Calculated properties

According to HSE06, a neutral Cd monovacancy (VCd) (next to 2 F and 4 O) in Cd5B3O9F (Cm) (36-atom supercell) has a calculated widest gap near the Fermi level of 2.856 eV, a calculated gap between filled and empty levels of 0.084 eV, a net spin moment of the cell of 2 μB and a largest spin moment on one atom of 0.391 μB.

At the HSE06 level, the (110) surface of LaYAgZn (P4mm) (10.2 Å thick film) (remark: doubtful: it includes the strain energy of another functional's geometry) shows a surface energy of 0.95 J/m2.

At the r²SCAN+rVV10 level, the (101) surface of TiVGe (P4/nmm) (9.5 Å thick film) shows a work function of 3.24 eV.

At the HSE06 level, the (11-20) surface of BeZn2Te3 (P3m1) (6.3 Å thick film) shows an electron affinity of 3.57 eV.

According to HSE06+D3, a sheet of In2Sb4Te9 (Cm) (2 layers) has a calculated band gap of 0.67 eV.

At the rMS-RPBEl level, the (100) surface of CoSi (Pnma) (5.3 Å film) (remark: doubtful: it includes the strain energy of another functional's geometry) shows a surface energy of 2.68 J/m2.

At the HSE06 level, the (100) surface of KLiCrO4 (I-4) (8.3 Å thick film) shows a surface energy of 0.23 J/m2.

According to vdW-DF2, Pd substituting for Ga in ZnGa2O4 (I41/amd) (1 in 8) has a calculated widest gap near the Fermi level of 1.330 eV and a calculated gap between filled and empty levels of 0.000 eV.

At the HSE06 level, a neutral N-on-Ga antisite (NGa) in SrCuGaN (P4/nmm) (32-atom supercell) shows a density of states within about 0.4 eV of the Fermi level of 0.247 states/eV per atom.

According to PET-MAD-S 1.6 (machine-learned potential), a neutral H interstitial defect (H_{i}) in Zr2Ta2WC5 (C2/m) (30-site supercell, all Δμ = 0 relative to the elemental phases) has a defect formation energy of 1.45 eV.

At the r²SCAN level, a Fe dopant on a Mn site (FeMn) in LaMn2SiN (Cmcm) (1-in-12 replacement) (remark: not the ground state; doubtful: it includes the strain energy of another functional's geometry) shows a substitution energy of 0.36 eV.

At the GGA-PBEsol level, a neutral La-on-Y antisite (LaY) in LaYGaAl (F-43m) (32-site supercell, all Δμ = 0 relative to the elemental phases) shows a defect formation energy of 0.29 eV.